First-principles data

Formula & Space group & Theory & Shear modulus G [GPa] & Young's modulus [GPa] & experimental value \\
\hline
Cu₃SiTe₄ & I-42m & r2SCAN+rVV10 & 22 & 59 & - \\
ordered HgSe₀.₇₅S₀.₂₅ & P-4m2 & r2SCAN & 13 & 36 & - \\
GdYCo₄B₄ & P4/mmm & r2SCAN & 111 & 267 & - \\
Er₄BSe₃ & Cmmm & r2SCAN & 58 & 143 & - \\
BaTa₈O₁₄ & Pbam & r2SCAN & 124 & 309 & - \\
TcNi₇ & Fm-3m & r2SCAN & 96 & 251 & - \\
ScMg₂Ni & I4/mmm & r2SCAN & 27 & 70 & - \\
Cu₂SnTe₃ & Imm2 & r2SCAN & 23 & 61 & - \\
AgCd₃ & P-6m2 & r2SCAN & 26 & 69 & - \\
MgNiF6 & Fm-3m & r2SCAN & 41 & 105 & - \\
BaAs₂O₆ & P-31m & r2SCAN & 59 & 151 & - \\
Mg₃TeSe₂ & C2/c & r2SCAN & 40 & 99 & - \\
KAg₂As₂ & I4/mmm & r2SCAN & 24 & 64 & - \\
DyVO3 & Pnma & r2SCAN & 93 & 242 & - \\
magnesium metasilicate & P-1 & r2SCAN & 61 & 154 & MgSiO3 (bridgmanite (perovskite)): shear modulus 175 GPa (polycrystal, 298 K, Brillouin scattering); MgSiO3 (phase not stated): Young's modulus 90 GPa (ceramic) \\
alpha-Ti₂Se & - & r2SCAN+rVV10 & 80 & 202 & - \\
antiperovskite K₃OI & - & r2SCAN & 15 & 36 & - \\
Y₂ScTe₄ & C2/m & PBEsol & 25 & 62 & - \\
Mn3Co4Al & P4/mmm & r2SCAN & 124 & 310 & - \\
Nd2NiMnO6 & P21/c & r2SCAN+U & 85 & 220 & - \\
Sc₃Al₅O₁₂ & Ia-3d & r2SCAN & 112 & 282 & - \\
Tb3ReB7 & Cmcm & r2SCAN & 142 & 336 & - \\
EuRu₂As₂ & I4/mmm & r2SCAN & 50 & 123 & - \\
Bi3O3Se & R-3 & r2SCAN & 24 & 57 & - \\
Ta₃Te₄ & P6₃/m & r2SCAN+rVV10 & 44 & 110 & - \\
Y₂Cu₂O₅ & Pnma & r2SCAN+U & 53 & 137 & - \\
PaCu₄Al₂ & I4/mmm & r2SCAN & 65 & 170 & - \\
AgTa2Te4 & Pm & r2SCAN+rVV10 & 26 & 69 & - \\
NaCuSe2 & P21/c & r2SCAN+rVV10 & 19 & 50 & - \\
LiZn₂F₅ & C2/c & r2SCAN & 28 & 74 & - \\
Li₅VSi₂O₈ & C2 & r2SCAN+U & 36 & 94 & - \\
titanium mononitride & - & r2SCAN & 202.3 & 495 & shear modulus 173 GPa (Brillouin scattering), Young's modulus 350 GPa \\